{"compound": "Al₄CN₂O", "space_group": "I4̄2m", "system": "neutral vacancy on the carbon sublattice, 40-atom cell", "method": "PBEsol", "total magnetization of the cell [μB]": 2, "largest local magnetic moment (spin contribution) [μB]": 0.067}